DFT results

compound; case; method; remark; transition-state energy relative to the gas-phase reactant [eV]
SiF2(CH3)2* → SiF(CH3)2* + F* on Mo(110); -; RPBE//rev-vdW-DF2; -; 1.23
reaction Rh(C2H4)2(Cp)* → Rh(cyclo[CCHCHCHCH])(C2H4)2* + H* on Rh(111) precovered with 5.7 NH per nm²; A = 1.57 nm²; optB88-vdW//rev-vdW-DF2; "the same calculation in rev-vdW-DF2 missed its lab check on clean surfaces' barriers; any barrier to entering the layer is left out"; -0.05